{"compound": "Co7NiSi16", "space_group": "Fm-3m", "system": "dilute Zn solute", "method": "r2SCAN", "heat of solution of Zn [eV]": 0.84, "heat of solution of Zn at saturation [eV]": 0.84, "change of volume by one atom of Zn [Å³]": 6.3}
{"compound": "Co3Ir", "space_group": "Pm-3m", "system": "dilute Zn solute", "method": "r2SCAN", "heat of solution of Zn [eV]": -0.17, "heat of solution of Zn at saturation [eV]": 0.31, "change of volume by one atom of Zn [Å³]": 1.7}